Calculations on GaP (R-3m) (+2.4% biaxial strain in the (0001) plane) with DFT-PBEsol yield an a-axis lattice constant of 3.920 Å, a cell length c of 18.93 Å, a ρ of 3.983 g/cc, an average distance from each atom to its closest neighbor of 2.309 Å, a minimum first-shell distance around P of 2.210 Å and a maximum first-shell bond length around phosphorus of 2.408 Å. Experiment gives unstrained GaP (zincblende, F-43m) a density of 4.136 g/cm³.

With PBE+U, we obtain for IrCoPt2O6 (Cmmm) an a-axis lattice constant of 7.137 Å, a b-axis length of 10.14 Å and a cell length c of 3.178 Å.

Calculations on CoNi2Cu (C2/m) (+2% biaxial strain in the (001) plane) with DFT-PBEsol yield an a-axis lattice constant of 8.317 Å, a b-axis length of 2.500 Å, a cell length c of 4.239 Å, a ρ of 9.214 g/cc, an average distance from each atom to its closest neighbor of 2.449 Å and a minimum first-shell distance around Ni of 2.437 Å.

Calculations on CuAlTi2O6 (R3) (biaxial ε∥ = -0.75%, (0001) plane) with DFT-r2SCAN yield an a-axis lattice constant of 4.977 Å, a cell length c of 13.55 Å, a ρ of 4.838 g/cc, an average distance from each atom to its closest neighbor of 1.892 Å, a minimum first-shell distance around Al of 1.886 Å and a maximum first-shell bond length around aluminum of 1.963 Å.